DFT results

[r²SCAN+rVV10] CeCsS2 [#166]: hole mass (in the ab plane) = 25 m_e
[r²SCAN+rVV10 shifted to the HSE06 gap] RhCoCs2S4 [#70]: refractive index at 589 nm (along a) = 2.83, refractive index at 589 nm (along b) = 2.28, refractive index at 589 nm (along c) = 2.03